Calculated properties

compound, symmetry, system, method, "E − E(R3m order, 38% unlike pairs) [meV atom⁻¹]"
GaAlN2 (gallium aluminum nitride), R3m, R3m order with 50% unlike pairs, DFT-r2SCAN, -0.819